Simulation summary

Mg4 P6 Rh7 (Im-3m); the RPA on a reaction (on r2SCAN's orbitals); RPA reaction energy for releasing solid Mg 1.13 eV per Mg atom
Bi1 Mg2 Rh3 (P-3m1); the RPA on a reaction (on r2SCAN's orbitals); RPA reaction energy for releasing solid Mg 1.08 eV per Mg atom